Computed values

We ran PET-MAD-S 1.6 (machine-learned potential) on Ag₂Ca₃Ga (P4/mmm) ((100) biaxial strain, ε = -2%) and found that its ΔE vs. the undeformed cell is 4.120 meV atom⁻¹ and its mean in-plane stress (negative in compression) is -1.275 GPa.

When NbS₄Zr (P2/m) is calculated with GFN1-xTB (tight binding) (remark: doubtful: it relaxed to a cell whose proportions differ from the given one's by over 8%), the computed bandgap is 0.00 eV.

We ran r2SCAN+rVV10 on CS₂ (Cmce) (at p = 2 GPa) and found that its reciprocal of the direction-averaged inverse hole effective mass is 0.800 m_e.

We ran BLYP on AgAl₄Co₂Ru (I4/mmm) and found that its atomic volume is 13.9 A^3/atom.

When In3GaAl3P7 (R3m) (+2% biaxial strain in the (0001) plane) is calculated with r2SCAN meta-GGA, the atomic volume is 23.3 A^3/atom.

When VBr2I (Ama2) (spins parallel) is calculated with DFT-LDA, the atomic volume is 27.1 A^3/atom.

When Ba2ZrNbO6 (P4/mmm) is calculated with N12, the formation enthalpy is -3.04 eV/atom.

We ran EV93 on CaF₄H₂ (Fddd) and found that its computed bandgap is 8.41 eV.